| Crystal | System | Theory | Remark | Length of the C–H bond [Å] | Length of the C–O bond [Å] | d(C–C) [Å] | Perpendicular height above the outermost heavy atom of the adsorbate-free substrate [Å] |
|---|---|---|---|---|---|---|---|
| hydroxylated α-cristobalite SiO₂(101) (single silanols, 4.9 OH/nm²) | C atom (in C9H23HfN2O; bonded to H, O and 2 C) of the adsorbed product of the step O-Hf(NEtMe)3* + iPrOH → O-Hf(NEtMe)2(OiPr)* + HNEtMe (earlier: Hf(NEtMe)4 binds at O-H and loses NEtMe as HNEtMe), at a coverage of 0.61/nm² | r2SCAN+rVV10 | the product may have lower forms | 1.10 | 1.43 | 1.52 | 2.0 |